CsBe4P3 (P4/mmm), +1% uniaxial strain along [100]; PBEsol; frequency of the lowest Γ-point optical mode (negative values denote imaginary frequencies): 72.45 cm^-1
Hg4BrCl5I2 (Fmm2); r2SCAN+D3(BJ); mean Cl–neighbor distance (2 nearest neighbors): 2.552 Å
GaSb (P42/mnm); HSE06; computed VBM–CBM gap: 0.71 eV [observed: GaSb (cubic, F-43m): band gap = 0.72 eV (300 K)]
V2InN (R-3m); r²SCAN; atomic volume: 13.1 Å³/atom